Simulation summary

* α-cristobalite SiO2(101) with 4.9 single silanols per nm², reaction O-SiH3* + NH2 → O-SiH2* + NH3 (hydrogen abstraction by a radical; following O-H* + SiH3(NiPr2) → O-SiH3* + HNiPr2; the grafted Si is bonded to one O of the surface), 1.63 nm² cell: HSE06-D3(BJ)//r2SCAN+rVV10 with a ωB97M-V cluster correction (remark: not checked against measurements; depends by tenths of an eV on whether the radical is hydrogen-bonded; depends on whether the radical takes a hydrogen bond) activation energy from the adsorbed state 0.37 eV, saddle-point energy relative to the reactant asymptote -0.09 eV, reverse activation energy relative to the adsorbed products 1.18 eV, overall E_a (max. rise from any state to a later state, incl. desorption) 0.56 eV
* clean Si(001)-(2×1) surface with rebonded SB step edges, reaction PH3(g) → PH2* + H* (dissociative adsorption) at two neighbouring rebonded atoms at a step's foot (bare Si and bare Si), 4.73 nm² cell: r2SCAN+rVV10 (remark: this method missed its lab check on barriers; other bonds change too; the steps were kept buckled, though a level form with spins is lower in some methods) activation energy from the adsorbed state 0.21 eV, ΔE_TS with reactants at infinite separation as reference -1.14 eV